compound; space group; theory; volume [Å^3/atom]
OsBeMn2Ti4; P4/mmm; PBE; 13.6